CuAu-ordered AlGaN2 in P-4m2 by MACE-MPA-0 (machine-learned potential) → energy relative to the Pm structure 7.26 meV/atom
cubic intermetallic PtAu in Pm-3m by PET-OMAD-S (machine-learned potential) → energy relative to the Pm structure 77.29 meV/atom
zinc-blende SiGe in F-43m by optB86b-vdW (remark: doubtful: it includes the strain energy of another functional's geometry) → energy relative to the Pm structure 5.58 meV/atom
In3GaN4 in P63mc by PBE → energy relative to the Pm structure -15.37 meV/atom